Simulation summary

- GeC2O6 (space group C222): MACE-MPA-0 (machine-learned potential) (remark: without LO-TO splitting) highest zone-center phonon 1123 cm-1
- CsCl-type AgLi (space group Pm-3m): optB86b-vdW (remark: without LO-TO splitting) highest zone-center phonon 328 cm-1
- TiFe (space group Pm-3m): EAM (force field) (remark: without LO-TO splitting) highest zone-center phonon 267 cm-1
- GeP4Si2 (space group P2_1/m, No. 11): PET-OMat-S (machine-learned potential) (remark: without LO-TO splitting) highest zone-center phonon 508 cm-1